Simulation summary

With GFN1-xTB (tight binding), we obtain for Al4Ga2P3As3 (space group No. 6) ((001) biaxial strain, ε = -0.5%) an energy relative to the unstrained cell of 0.484 meV/atom and a mean in-plane stress, positive in tension of -0.715 GPa.

With HSE06+BSE, we obtain for CdSiO3 (space group No. 148) a refractive index at 589 nm with excitons of 1.953. When CdSiO3 (orthorhombic) is measured, the refractive index is 1.739 (at 589 nm, single value listed).

With DFT-LDA, we obtain for RhV (space group No. 51) (in the NbRh lattice) a theoretical band gap of 0.00 eV.

Calculations on SrFe2Se4 (space group I4/m) with r²SCAN yield a density of states within about 0.2 eV of the Fermi level of 0.473 states/eV per atom, a spin polarisation near the Fermi level of 89.05 % and a largest spin moment on one atom of 2.841 μB.